First-principles data

DFT-r2SCAN gives CrHf3Se6 (R-3) a formation enthalpy of -1.4 eV per atom.

DFT-r2SCAN predicts that hexagonal Co$_3$Ga$_2$Sr (P6/mmm) has a formation enthalpy of -0.1 eV per atom.

DFT-r2SCAN predicts that orthorhombic AsCuTe (Pnma) has a formation enthalpy of -0.1 eV per atom.

DFT-r2SCAN predicts that Ba2PbYbO6 (P-1) has a formation enthalpy of -2.4 eV per atom.

r2SCAN+rVV10 predicts that monoclinic BaPb$_5$S$_6$ (C2/m) has a formation enthalpy of -1.0 eV per atom.

DFT-r2SCAN predicts that Sc4AuC2P (P-6m2) has a formation enthalpy of -0.9 eV per atom.

DFT-r2SCAN gives cubic Al$_7$Zr (Fm$\bar{3}$m) a formation enthalpy of -0.2 eV per atom.

DFT-r2SCAN gives Ba3Ag9Ga2 (Immm) a formation enthalpy of -0.2 eV per atom.

r2SCAN+U+rVV10 predicts that monoclinic Cu$_2$F$_8$Ge (C2/m) has a formation enthalpy of -2.2 eV per atom.

DFT-r2SCAN gives hexagonal BaCaSn (P6$_3$mc) a formation enthalpy of -0.7 eV per atom.

DFT-r2SCAN predicts that monoclinic B$_2$Ga$_4$O$_9$ (C2/m) has a formation enthalpy of -2.2 eV per atom.

DFT-r2SCAN gives orthorhombic CaHf$_2$N$_4$Sc (Imma) a formation enthalpy of -1.9 eV per atom.

DFT-r2SCAN gives NdIrP (I41md) a formation enthalpy of -1.3 eV per atom.

DFT-r2SCAN predicts that tetragonal Ga$_2$LaZn$_2$ (P4/nmm) has a formation enthalpy of -0.6 eV per atom.

DFT-r2SCAN gives orthorhombic Al$_2$Ge$_2$Zr (Cmcm) a formation enthalpy of -0.3 eV per atom.

DFT-r2SCAN predicts that tetragonal Ge$_2$NpO$_8$Y (I$\bar{4}$m2) has a formation enthalpy of -2.7 eV per atom.

DFT-r2SCAN predicts that trigonal Co$_3$FeNi$_8$ (P$\bar{3}$1m) has a formation enthalpy of 0.0 eV per atom.

DFT-r2SCAN predicts that orthorhombic Au$_3$Ta (Pmmn) has a formation enthalpy of 0.0 eV per atom.

DFT-r2SCAN predicts that cubic AgCu$_4$Ho (F$\bar{4}$3m) has a formation enthalpy of -0.3 eV per atom.

DFT-r2SCAN predicts that tetragonal HfRhZr (P4/nmm) has a formation enthalpy of -0.6 eV per atom.

DFT-r2SCAN predicts that triclinic B$_2$CdO$_6$Zn$_2$ (P1) has a formation enthalpy of -2.0 eV per atom.

DFT-r2SCAN predicts that Sc2NiGa (Fm-3m) has a formation enthalpy of -0.6 eV per atom.

r2SCAN+rVV10 predicts that monoclinic Ga$_2$I$_4$RbTl (P2/m) has a formation enthalpy of -0.7 eV per atom.

DFT-r2SCAN gives monoclinic Ca$_2$GaPt$_2$Sn$_3$ (Cm) a formation enthalpy of -0.8 eV per atom.

DFT-r2SCAN predicts that orthorhombic RhV$_4$W$_3$ (Pmmm) has a formation enthalpy of -0.2 eV per atom.

r2SCAN+rVV10 predicts that monoclinic As$_2$BaSi (C2/c) has a formation enthalpy of -0.8 eV per atom.

DFT-r2SCAN predicts that cubic Ga$_2$Sn (Fd$\bar{3}$m) has a formation enthalpy of 0.2 eV per atom.

r2SCAN+rVV10 predicts that tetragonal BaRb$_2$SnTe$_4$ (I$\bar{4}$2m) has a formation enthalpy of -1.2 eV per atom.

DFT-r2SCAN gives hexagonal La$_7$Rh$_3$ (P6$_3$mc) a formation enthalpy of -0.6 eV per atom.

r2SCAN+U gives Sr2Cr2O5N (P4/mmm) a formation enthalpy of -2.2 eV per atom.

DFT-r2SCAN predicts that triclinic ordered Ge$_{0.4375}$Si$_{0.5625}$ (P1) has a formation enthalpy of 0.0 eV per atom.

DFT-r2SCAN gives monoclinic BaH$_6$N$_3$Rb (C2/c) a formation enthalpy of -0.5 eV per atom.